First-principles data

Calculations on the initial uptake of RuO4 after the inhibitor CF3COOH (100 Pa; a layer with a one-molecule gap in each cell wherever it stays) on bare Cu(111) versus methylated amorphous SiO$_{2}$ (a model of SiOCH), with 2.8 Si-CH$_{3}$ and 1.4 OH per nm² (precursor at 10 Pa) with transition-state theory on optB88-vdW//r²SCAN+rVV10 (no better than guessing on published processes) (remark: r2SCAN+rVV10 missed its lab check on sticking probabilities; first steps on ideal surfaces, not a film's selectivity; one patch of a glass that a learned potential made; the slab may have a lower form; this approach missed its lab check on selectivity; uptake on Cu(111) is rough; uptake on SiOCH may be too low) yield a lg of the substrate-to-substrate uptake rate ratio, Cu(111) divided by SiOCH, T = 150 °C of 12.0, a lg of the substrate-to-substrate uptake rate ratio, Cu(111) divided by SiOCH, T = 250 °C of 10.5 and a lg of the substrate-to-substrate uptake rate ratio, Cu(111) divided by SiOCH, T = 350 °C of 9.5.